DFT results

Task: estimate the hybrid DFT (HSE06) result for a substitutional gold impurity at the copper site (AuCu) in CuAsO4 (I-4) (1-in-4 replacement).
Answer: theoretical highest occupied to lowest unoccupied eigenvalue gap 2.188 eV

Task: estimate the DFT (r2SCAN) result for a neutral aluminum vacancy (VAl) in Nb2NiAl3 (P63/mmc) (36-atom host supercell, chemical potentials taken from the elemental phases).
Answer: defect formation energy 3.39 eV

Q: What does B3LYP give for a substitutional cadmium impurity at the zinc site (CdZn) (site 6 of 8) in Zn8S5Te3 (P3m1) (1-in-32 replacement)?
A: The theoretical maximum gap around the Fermi energy is 1.439 eV and the theoretical highest occupied to lowest unoccupied eigenvalue gap is 1.439 eV.

Q: What does HSEsol give for the (11-20) surface plane of LaIrZn (P-6m2) (t_film = 6.5 Å)?
A: The work function φ is 3.44 eV.

Task: estimate the MS0 result for the (0001) surface of Cs2TaBr6 (P-3m1) (6.3 Å film).
Answer: density of states N(E) averaged over approximately E_F ± 0.2 eV 1.331 states/eV per atom

Q: What does PET-OMAD-S (machine-learned potential) give for Ti3Pd4 (I4/mmm)?
A: The lowest zone-center optical phonon frequency (negative if imaginary) is 84.71 cm⁻¹.

Task: estimate the hybrid DFT (HSE06) result for a substitutional tantalum impurity at the molybdenum site (TaMo) (15-fold site) in Mo3NiB3 (Cmcm) (1-in-18 replacement).
Answer: substitutional energy -0.83 eV

Task: estimate the hybrid DFT (HSE06) result for Sc6Se2S3 (C2/m) (remark: doubtful: it includes the strain energy of another functional's geometry).
Answer: formation energy per atom -1.75 eV per atom

Task: estimate the DFT (PBEsol) result for the (110) surface plane of Rb2PdCl3I (Amm2) (t_film = 8.2 Å).
Answer: surface energy per unit area 0.17 J/m2

Q: What does hybrid DFT (HSE06) give for the (10-10) surface plane of MgCd2S3 (P-3m1) (t_film = 6.5 Å)?
A: The surface energy per unit area is 0.86 J/m2.

Q: What does r2SCAN+D3(BJ) give for the (010) surface of Ta3W2C5 (Immm) (8.8 Å film) (remark: doubtful: it includes the strain energy of another functional's geometry)?
A: The surface energy per unit area is 1.82 J/m2.

Task: estimate the DFT (LDA) result for N substituting for P in Sc2PAs (R-3m) (1 in 13) (remark: doubtful: it includes the strain energy of another functional's geometry).
Answer: substitutional energy 0.18 eV

Q: What does mBEEF give for a substitutional tantalum impurity at the zinc site (TaZn) in LN-type ZnTiO3 (1-in-8 replacement)?
A: The total magnetization of the cell is 3 Bohr magnetons and the largest local magnetic moment (spin contribution) is 0.500 Bohr magnetons.

Q: What does DFT (r2SCAN) give for ScZr3S (Pm-3m)?
A: The density of states N(E) averaged over approximately E_F ± 0.4 eV is 0.825 states/eV per atom, the G_VRH is 60.04 GPa, the Young's modulus E in the Hill approximation is 151.8 GPa, the elastic constant C11 is 232.4 GPa, the elastic constant C12 is 44.84 GPa and the elastic constant C44 is 44.19 GPa.

Task: estimate the DFT (r2SCAN) result for the (010) surface of AgCu5 (Cmmm) (10.9 Å film).
Answer: work function φ 4.57 eV

Q: What does hybrid DFT (HSE06) give for a neutral Rh vacancy in SrCa3Rh (P-1) (30-atom cell)?
A: The density of states N(E) averaged over approximately E_F ± 0.4 eV is 0.630 states/eV per atom.